Calculated properties

| crystal | space group | functional | result |
|---|---|---|---|
| Rb3K2PuO6 (rubidium potassium plutonium oxide) | C2/m, monoclinic | r²SCAN shifted to the HSE06 gap | energy at which direct absorption first reaches 1 per micrometre 3.58 eV; calculated offset of the absorption onset above the band gap 0.05 eV; energy at which direct absorption first reaches 10 per micrometre 3.63 eV; absorption coefficient at 589 nm from direct transitions 0.00 per μm; maximum theoretical PV efficiency for a 0.5-micrometer-thick absorber (direct absorption only) 1.0 % |
| lithium borohydride monoammoniate (Li(NH3)BH4) | Pnma, orthorhombic | r²SCAN+rVV10 | hole effective mass along b 3.7 m_0; hole effective mass along a 4.0 m_0; m_h* along c 7.8 m_0 |